Simulation summary

Crystal  Symmetry  Theory  Heat of formation [eV atom⁻¹]  expt.
PdF3  P321  r2SCAN meta-GGA  -1.40  Pd2F6 (R-3): formation enthalpy = -967.4 kJ/mol (298.15 K, fluorine bomb calorimetry)